Computed values

monolayer TeO2 stacked on monolayer phosphorene / r2SCAN+rVV10 / binding energy 16.71 meV/Å² / spacing 3.14 Å / interface dipole -0.079 eV